First-principles data

With r²SCAN, we obtain for B diffusion along the Ir(111)/Ti-terminated TiN(111) coincidence interface (matched at 16:13 surface cells, rotated by 13.9°, TiN strained by 0.8% and 0.8%) (remark: this method missed its lab check; an idealized interface) an energy barrier for interstitial boron migration parallel to [-101] of 2.33 eV and an energy barrier for interstitial boron migration parallel to [1-21] of 2.33 eV.